Simulation summary

β-MnO2 (P42/mnm)
functional: LDA+U
twist of the spin spiral, by the generalised Bloch theorem: 307 ° per nm

orthorhombic Ag1 Fe1 Ni1 O5 Sn1 (Pmn21)
functional: LDA+U
twist of the spin spiral, by the generalised Bloch theorem: 296 ° per nm